Compound	Symmetry	System	Method	Remark	Migration barrier for diffusion in three dimensions (without zero-point energy) [eV]	Migration barrier for diffusion in three dimensions (with zero-point energy from r2SCAN) [eV]
TiSi2	Cmcm	S migration by the interstitial mechanism, on the way S takes a site of Si and pushes that atom out	PBEsol on rescaled r²SCAN geometries	not checked against measurements; an unconverged hop may be higher	1.40	1.37
Pd₂Si	P6̄2m	Cᵢ migration	r²SCAN+rVV10 on rescaled r²SCAN geometries	not checked against measurements; one hop wasn't confirmed by a DFT saddle, so a barrier may be higher	1.49	1.49